Computed values

Within r2SCAN+rVV10, the reaction Si-CH3 + CH3OH → Si-OCH3 + CH4 of one molecule with one Si-CH3 bond in a-SiC:H with 42 at.% H (modeled as Si40C44H60) (at one 1.89 Å bond picked for a low product, with the attacked Si bonded to 4 C, and the leaving C to 3 H and 1 Si at angles of 104°, 109° and 122° to the bond, in the product) (remark: the glass is a bond-switching model) is found to have a distance from the molecule-derived O to the attacked Si site of 1.66 Å.